Computed values

## CoPdAg₂In in P3m1, no. 156, +1.6% biaxial strain in the (0001) plane
r2SCAN results
total magnetic moment per atom: 0.4 μ_B/atom

## InFeVBr₆ in P312, no. 149
PBEsol results
remark: not the ground state
total magnetic moment per atom: 0.7 μ_B/atom

## CrNi₃ in Pm3̄m, no. 221, on the lattice of CrIr3
PBEsol results
total magnetic moment per atom: 0.6 μ_B/atom

## Mn3AuN in P-4m2
r2SCAN results
total magnetic moment per atom: 0.0 μ_B/atom

## TiCu in P21/m, on the lattice of TiPt
v2-sregTM results
total magnetic moment per atom: 0.4 μ_B/atom

## PdCo₈ in I4/mmm, no. 139
r2SCAN results
total magnetic moment per atom: 1.7 μ_B/atom

## CoCu₂ in C2/m, no. 12, on the lattice of IrCu2
LDA results
total magnetic moment per atom: 0.5 μ_B/atom

## ScCo₂Sn in Fm3̄m, no. 225
HSE06 results
total magnetic moment per atom: 0.8 μ_B/atom
measured: saturation moment per atom 0.255 μB (at 4.2 or 5 K)

## HfFeIrZn in F4̄3m, no. 216
LDA results
total magnetic moment per atom: 0.2 μ_B/atom

## KBaAgVSe₄ in I4̄, no. 82
r2SCAN results
total magnetic moment per atom: 0.1 μ_B/atom

## FeC₂ (iron dicarbide) in Pmmn, no. 59
LDA results
total magnetic moment per atom: 0.1 μ_B/atom

## Pt₇Ni in Fm3̄m, no. 225
PBEsol results
remark: doubtful
total magnetic moment per atom: 0.2 μ_B/atom